Ba6PdSe5 [C2/m, No. 12] / r2SCAN+rVV10 / volume per atom: 35.7 Å^3/atom
Li6CrO5Br [I-4m2, No. 119] / r2SCAN+U / volume per atom: 11.5 Å^3/atom
Nd2RuOsP2O2 [P-4m2] / r2SCAN / volume per atom: 16.8 Å^3/atom
Sr3YAg4 [P4/mmm, No. 123] / r2SCAN / volume per atom: 28.0 Å^3/atom
Rb2Np2TiS6 [C2/m] / r2SCAN+rVV10 / volume per atom: 27.9 Å^3/atom
ScIrGa3 [Pm-3m, No. 221] / r2SCAN / volume per atom: 16.1 Å^3/atom
InTiF4 [C2/c, No. 15] / r2SCAN+U / volume per atom: 15.2 Å^3/atom
C29H20CoN2O3P [C2] / r2SCAN+rVV10 / volume per atom: 10.6 Å^3/atom
TaNb5W6 [Immm, No. 71] / r2SCAN / volume per atom: 16.8 Å^3/atom
Th3Al2 [P4/mbm, No. 127] / r2SCAN / volume per atom: 27.5 Å^3/atom
CsAlF4·2H2O [C2/c, No. 15] / r2SCAN / volume per atom: 11.7 Å^3/atom
Ca3Ir3Zn [Cmcm] / r2SCAN / volume per atom: 21.4 Å^3/atom
Ba2V2TeO10 [Pbca, No. 61] / r2SCAN / volume per atom: 14.1 Å^3/atom
NbMnPd6 [P4/mmm, No. 123] / r2SCAN / volume per atom: 15.1 Å^3/atom
cesium dititanate [C2/m, No. 12] / r2SCAN / volume per atom: 18.0 Å^3/atom
CaY5Rh6 [Immm] / r2SCAN / volume per atom: 19.8 Å^3/atom